Q: What does r2SCAN+rVV10 give for Si(100)-(2×1) with one F on each dimer atom and adsorbed SiF₄ (coverage 0.85 per nm², intact)?
A: The min. nonbonded d(Si···F), Si in adsorbate, F in surface is 2.95 Å and the largest Si-F bond length change, adsorbed minus free molecule is 0.019 Å.